Calculated properties

Crystal & Case & Method & Remark & Result \\
\hline
O on C's site in a stack of monoclinic HfO2(001) between Ti3AlC(001) electrodes & 2.1 Å inside the electrode from interface 1, at a site bonded to 6 Ti, 7.5×10¹³ per cm² & DFT-PBEsol & one site in one model; the oxide holds a little charge at the Fermi level; only its sign was checked against measurements & shift of the electron barrier (positive if the effective work function rises) 0.01 eV \\
monoclinic HfO2 & Co(Hf) center, net magnetization 5 μB (q = 0), 4 μB (q = -1) & DFT-HSE06 & the same atoms are lower as another defect & mass-weighted displacement ΔQ between the charge states (0/-1) 3.28 amu^½ Å; largest displacement of an atom between the charge states (0/-1) 0.25 Å \\
the reaction TiCpCl3* → TiCl3* + (Cp)* on Si-terminated C54-TiSi2(111) & - & rev-vdW-DF2 & this method missed its lab check; DFT didn't follow the whole path & activation barrier from the adsorbed reactant 0.93 eV; energy of the transition state relative to the gas-phase reactant 0.34 eV \\
surface reaction CH3C(CH2)C(CH2)CH2* + O* ⟶ CH3C(CH)C(CH2)CH2* + OH* on the Ru(10-15) slab & - & r2SCAN+rVV10//rev-vdW-DF2 & not checked against measurements & reaction energy (each species adsorbed separately) 0.27 eV \\